Calculated properties

one-shot HSE06 on r2SCAN+rVV10 orbitals and geometries gives an unsupported (101) nanosheet comprising 8 cationic layers of orthorhombic Pca21-HfO2 (polar c axis, coverage of 3 HCl per 36 Å² on each face) (remark: not checked against measurements; includes the effect of the field from its faces' net charge; it may have no barrier to the lower form; only metastable) a slab energy in excess of the bulk crystal and free HCl at 0 K, divided by the total area of both surfaces of 0.224 J m-2 and a formation energy relative to monoclinic P21/c bulk and gas-phase HCl at 0 K of 135.4 meV per cation.
r2SCAN+rVV10 predicts that the band of the Hf-N stretch of N bonded to two C and Hf (mixed with the rock of CH3 bonded to N; 2 modes per cell) at the reacting site after the step Hf-O-H* + Hf(NMe2)4 → Hf-O-Hf(NMe2)3* + HNMe2 (earlier: HfCl4 binds at O-H and loses Cl as HCl, then H2O replaces the grafted group's Cl with OH, releasing HCl (three times)) on SiO2(101) (α-cristobalite, 4.9 single silanols/nm²) (computational cell 1.6 nm² in area) (remark: such values missed their lab check in r2SCAN+rVV10; the product may have lower forms) has a position of the band's lowest-lying mode in the harmonic approximation of 527 1/cm and a ν̃_harm of the band's highest-wavenumber component of 540 1/cm.